Formula	Symmetry	System	Functional	Result
alpha-PtO<sub>2</sub>	No. 186	nanosheet, layer count 5	PBE+D3(BJ)	⟨d<sub>NN</sub>⟩ 2.045 Å; thickness d from the bottommost to the topmost atom 18.93 Å; average interlayer distance d 4.258 Å
Zr<sub>2</sub>NbCN<sub>2</sub>	No. 44	(010) slab, thickness t = 6.8 Å	r2SCAN	⟨d<sub>NN</sub>⟩ 2.198 Å; distance between the top and bottom atomic planes of the slab 4.729 Å; minimum nearest-neighbour distance 2.055 Å
SnBiSbTe4	R3m	sheet, 2 layers	rev-vdW-DF2	⟨d<sub>NN</sub>⟩ 3.094 Å; thickness d from the bottommost to the topmost atom 25.17 Å; average interlayer distance d 13.97 Å
CeSi	Pnma	(001) surface, 5.9 Å film	PBE	⟨d<sub>NN</sub>⟩ 2.690 Å; distance between the top and bottom atomic planes of the slab 4.201 Å; minimum nearest-neighbour distance 2.444 Å